First-principles data

Q: What does Boltzmann transport at a constant relaxation time (r²SCAN's bands fitted to HSE06's, with spin-orbit coupling) give for MgSnP2 (I-42d) (temperature: 300, bands: hse06, doping: 18)?
A: The thermopower at 300 K for hole doping of 10¹⁸ cm⁻³ within the constant scattering time approximation is 494 μV K⁻¹, the inertial effective mass at 300 K for hole doping of 10¹⁸ cm⁻³ is 0.61 m₀, the Fermi surface complexity factor at a hole concentration of 10¹⁸ cm⁻³ and 300 K is 2.1, the peak thermoelectric power factor (PF) for holes at 300 K with a constant relaxation time of 10 fs is 14.4 μW/(cm K²), the doping-optimized p-type power factor along the most favorable axis at 300 K for a 10 fs scattering time is 15.0 μW/(cm K²) and the peak σS² along the most favourable axis relative to σS² along the least favourable axis at equal p-type doping (300 K) is 1.1.